Computed values

r2SCAN predicts that the Fe3Co (114) surface [P4/mmm, no. 123] has a surface energy of 2.82 J/m2. r2SCAN gives the V2CAs (10-11) surface [P63/mmc, no. 194] a surface energy of 1.79 J/m2. r2SCAN predicts that the Ba4Ir2O9 (01-12) surface [P-3m1, no. 164] has a surface energy of 0.50 J/m2. r2SCAN+rVV10 predicts that the chalcopyrite CuInS2 (101) surface has a surface energy of 0.68 J/m2. r2SCAN gives the Co2CrAl (110) surface [Fm-3m, no. 225] a surface energy of 2.63 J/m2. r2SCAN gives the CaRh3B2 (21-31) surface [P6/mmm, no. 191] a surface energy of 1.97 J/m2. r2SCAN gives the (100) surface of Ti4CN [P21/c] a surface energy of 2.81 J/m2. r2SCAN predicts that a (100)-oriented surface of Sb2(SO3)2(SO4) [C2/c, no. 15] has a surface energy of 0.17 J/m2. r2SCAN gives the MnCoB3 (131) surface [Cmcm, no. 63] a surface energy of 1.62 J/m2. r2SCAN gives the Sr3MnTiO7 (101) surface [I4mm, no. 107] a surface energy of 1.34 J/m2. r2SCAN gives the Mg6Ni (21-1) surface [P-1, no. 2] (spin-restricted) a surface energy of 0.80 J/m2. r2SCAN predicts that the NaBiTi2O6 (10-14) surface [R3, no. 146] has a surface energy of 1.01 J/m2. r2SCAN gives the HfNb2Mo (103) surface [Immm, no. 71] a surface energy of 2.48 J/m2. r2SCAN predicts that the Zr5Rh (100) surface [Cmcm, no. 63] has a surface energy of 1.74 J/m2. r2SCAN gives the La5O2NS4 (001) surface [C2/m, no. 12] a surface energy of 0.67 J/m2. r2SCAN predicts that the Fe5Co24 (211) surface [I-43m, no. 217] has a surface energy of 2.56 J/m2. r2SCAN gives the ZrTa2C3 (01-12) surface [P-3m1, no. 164] a surface energy of 1.73 J/m2. r2SCAN gives the FePd15Sn4 (001) surface [P4/mmm, no. 123] a surface energy of 1.49 J/m2. r2SCAN gives the Zr21S8 (411) surface [I4/m, no. 87] a surface energy of 1.66 J/m2. r2SCAN gives the Cd2Ge2Sb3N (100) surface [C2, no. 5] a surface energy of 0.45 J/m2. r2SCAN gives the Fe3CoGa (0001) surface [R-3m, no. 166] a surface energy of 2.33 J/m2. r2SCAN gives the Ca2Pt2Ge (101) surface [C2/c, no. 15] a surface energy of 0.95 J/m2. r2SCAN gives the Zn2GeS4 (211) surface [I-42m, no. 121] a surface energy of 0.51 J/m2. r2SCAN predicts that the ScNi3 (210) surface [Pm-3m, no. 221] has a surface energy of 2.17 J/m2. r2SCAN+rVV10 predicts that the Si2BP (021) surface [Cc, no. 9] (remark: may be polar) has a surface energy of 1.78 J/m2. r2SCAN gives the Rb2PbS2 (110) surface [P21/c, no. 14] a surface energy of 0.22 J/m2. r2SCAN gives the Nb5B6 (111) surface [Cmmm, no. 65] a surface energy of 2.99 J/m2. r2SCAN predicts that the (010) surface of YMoFe11 [Imm2] has a surface energy of 2.30 J/m2. r2SCAN gives the Ba2CaSbO5F (001) surface [I4mm, no. 107] (remark: may be polar) a surface energy of 1.10 J/m2. r2SCAN predicts that the Zr4MnCu (211) surface [I422, no. 97] has a surface energy of 1.65 J/m2. r2SCAN+U gives the MnGa2F6 (010) surface [Pnma, no. 62] a surface energy of 0.40 J/m2. r2SCAN gives the ordered In2Se0.5S2.5 (100) surface [Pmmn, no. 59] a surface energy of 0.35 J/m2.